Simulation summary

Within DFT (PBE), YScAlN₃ (Imm2) (pressure: 4 GPa) (remark: doubtful) is found to have a CBM effective mass of 0.29 m_0.
Within GLLB-SC, Ga₄SbP₃As₂ (Cm) ((001) in-plane biaxial strain of -2%) is found to have a calculated lowest direct bandgap of 0.990 eV.